Task: estimate the DFT-PBEsol result for a Cr<sub>i</sub> center in gallium monoarsenide (GaAs) (lowest-energy structure on the migration pathway) (remark: the same calculation in r2SCAN missed its lab check).
Answer: triply degenerate eigenvalue of the elastic dipole tensor (q = +1, E<sub>F</sub> = E<sub>v</sub>, > 0 for dilatation of the crystal) 5.2 eV

Task: estimate the DFT (r2SCAN) result for Ge on Cd's site in zinc-blende CdTe (F-43m) (in its lowest form at each charge) (remark: not checked against measurements).
Answer: triply degenerate eigenvalue of the elastic dipole tensor (q = +1, E<sub>F</sub> = E<sub>v</sub>, > 0 for dilatation of the crystal) 0.9 eV

Q: What does hybrid DFT (HSE06) give for a Hg<sub>Ga</sub> center in gallium monophosphide (GaP) (most stable configuration of each charge state) (remark: not checked against measurements)?
A: The triply degenerate eigenvalue of the elastic dipole tensor (q = -1, E<sub>F</sub> = E<sub>v</sub>, > 0 for dilatation of the crystal) is 4.5 eV.